Computed values

According to DFT-LDA, monoclinic Hg₂Ga₂S₃Te [Pm] has a formation energy per atom of -0.32 eV per atom.
According to DFT (PBEsol), tetragonal TaFePt₂ [I4/mmm] (all spins aligned parallel) has an electronic DOS in a window of about ±0.4 eV centered on the Fermi energy of 0.599 states/eV per atom, a spin polarization around the Fermi energy of -47.09 % and a largest local magnetic moment (spin contribution) of 2.296 μB.
According to HSE06 hybrid DFT, monoclinic Mg₂TaN₃ [C2/c] (-0.75% [010] uniaxial strain) has a calculated electronic band gap of 2.66 eV.
According to PBEsol+DMFT, Hf2FeCo6 [C2/m] (+1% biaxial strain in the (010) plane) has a maximum dynamically screened moment of a d shell in the paramagnetic state of 1.166 μB, a largest instantaneous d-electron local moment of 2.038 μB and an effective mass enhancement of 1.954.